DFT results

formula & space group & case & theory & remark & formation energy [eV] \\
\hline
Pt$_{2}$LaSrP$_{2}$ & P6$_{3}$/mmc & neutral La vacancy, 36-atom cell, μ$_{i}$ = μ$_{i}$(pure element) & r2SCAN+D3(BJ) & - & 5.7 \\
Bi$_{2}$Cu$_{2}$LaS$_{2}$O$_{4}$ & I4/mmm & neutral Cu-on-S antisite defect, 33-atom cell, μ$_{i}$ = μ$_{i}$(pure element) & r2SCAN+D3(BJ) & - & 2.7 \\
Ga$_{4}$NP$_{2}$As & Pmm2 & neutral P-on-N antisite defect, 32-atom cell, μ$_{i}$ = μ$_{i}$(pure element) & r²SCAN & - & -1.0 \\
MoSc$_{2}$MgO$_{6}$ & R3 & neutral Sc-on-Mo antisite defect, 40-atom cell, μ$_{i}$ = μ$_{i}$(pure element) & r²SCAN & - & -5.5 \\
Zr$_{2}$N$_{2}$O & C2/m & neutral Zr vacancy (6-fold site), 30-atom cell, μ$_{i}$ = μ$_{i}$(pure element) & HSE & doubtful: it includes the strain energy of another functional's geometry & 13.4 \\
V4AuAlC2 & P-6m2 & neutral Au-on-Al antisite, 32-atom cell, from the pure elements & r2SCAN+SOC & doubtful: it includes the strain energy of another functional's geometry & 0.3 \\
Au$_{5}$Pt$_{4}$ & I4/mmm & neutral Au vacancy (next to 6 Au and 6 Pt), 27-atom supercell, Pt-rich conditions & HSE & doubtful: it includes the strain energy of another functional's geometry & 1.2 \\
In$_{3}$RuBa & Pm$\bar{3}$m & neutral Ru vacancy, 40-atom cell, μ$_{i}$ = μ$_{i}$(pure element) & r2SCAN+SOC & doubtful: it includes the strain energy of another functional's geometry & 0.4 \\
Pd$_{5}$Se$_{8}$ & I$\bar{4}$m2 & neutral Pd-on-Se antisite defect (3-fold site), 26-atom supercell, Pd-rich conditions & MACE-MPA-0 (machine-learned potential) & - & 0.2 \\
GaIn$_{4}$N$_{5}$ & R3m & neutral N vacancy (site 1 of 5), 30-atom cell, μ$_{i}$ = μ$_{i}$(pure element) & GGA-PBEsol & - & 1.4 \\
Ti6TaCo5 & Immm & neutral Co vacancy (site 1 of 3), 24-atom cell, from the pure elements & GGA-PBEsol & - & 1.9 \\
Sc$_{4}$SeS$_{3}$ & Pm$\bar{3}$m & neutral Sc vacancy (next to 4 S and 2 Se), 32-atom cell, μ$_{i}$ = μ$_{i}$(pure element) & HSE & doubtful: it includes the strain energy of another functional's geometry & 0.2 \\
Al$_{3}$Cu$_{2}$Rh & P$\bar{3}$m1 & neutral Al vacancy (8-fold site), 36-atom cell, μ$_{i}$ = μ$_{i}$(pure element) & r²SCAN & doubtful & 1.7 \\
HgCd$_{5}$Te$_{6}$ & R3 & neutral Cd vacancy (site 1 of 3), 24-atom cell, μ$_{i}$ = μ$_{i}$(pure element) & r2SCAN+rVV10 & doubtful: it includes the strain energy of another functional's geometry & 2.9 \\
Rh$_{2}$BaSi$_{9}$ & P$\bar{1}$ & neutral Rh vacancy (site 1 of 2), 48-atom cell, μ$_{i}$ = μ$_{i}$(pure element) & HSE & doubtful: it includes the strain energy of another functional's geometry & 5.1 \\
Ge3Si13 & C2 & neutral Si vacancy (site 4 of 7), 48-atom cell, Ge-rich & HSE & doubtful: it includes the strain energy of another functional's geometry & 4.3 \\